Simulation summary

At the DFT-r2SCAN level, F12 Li1 Rb2 Rh3 (space group R3̄m) shows a formation enthalpy of -2.27 eV/atom.
According to DFT-r2SCAN, Ag6 Ba12 Ir1 (space group R3̄) has a mean atomic volume of 45.5 Å³/atom.
According to r2SCAN shifted to the HSE06 gap, wurtzite-derived ZnTiN₂ has a refractive index n (λ → ∞) of 2.57, an ε_inf of 6.62, a 589 nm refractive index of 2.71, a long-wavelength birefringence of 0.051, an optical anisotropy Δn (589 nm) of 0.071 and an Abbe value of 16.
At the DFT-HSE06 level, monoclinic KPb₂Br₅ shows a calculated min. direct gap of 4.06 eV, a calculated SOC-corrected band gap of 3.30 eV and a calculated direct gap Eg,dir with spin-orbit coupling included of 3.37 eV. Measurements on it find a band gap of 4.12 eV (monoclinic).
According to DFT-HSE06, K1 Pr1 S2 (space group R3̄m) (remark: 4f levels left out) has a calculated min. direct gap of 3.61 eV.
According to DFT-r2SCAN, Ga4 Hg1 Mn1 S8 (space group P4̄) has a magnetization M of 0.00 μB per atom.
At the DFT-r2SCAN level, H13 Mg4 Na1 Os2 (space group P6₃/mmc) shows a mean Na Bader volume of 9.3 Å3, a mean Mg Bader volume of 5.8 Å3, a mean Os Bader volume of 20.2 Å3 and a mean H Bader volume of 8.4 Å3.
At the DFT-r2SCAN level, ordered Hf₀.₅Zr₀.₅Si (space group Pmc2₁) shows a smallest silicon–silicon separation d_min of 2.46 Å, a nearest-neighbour Hf–Si distance of 2.72 Å and a nearest-neighbour Zr–Si distance of 2.72 Å.
At the DFT-r2SCAN level, Ba1 Ge2 Rh2 (space group Fddd) shows a mean atomic volume of 21.8 Å³/atom.
At the r2SCAN+rVV10 level, Mo1 Nb3 S7 Se1 (space group R3m) shows a magnetization of 0.12 T and a DOS spin polarization at EF of -75 %.
At the r2SCAN+rVV10 level, Al1 K1 Te2 (space group I4/mcm) shows a mean K Bader volume of 21.2 Å3, a mean Al Bader volume of 8.4 Å3 and a mean Te Bader volume of 48.6 Å3.
According to r2SCAN+U, LaCrUO6 (space group P-31c) has a nearest-neighbour Cr–O distance of 2.00 Å, a nearest-neighbour U–O distance of 2.08 Å and a nearest-neighbour La–O distance of 2.45 Å.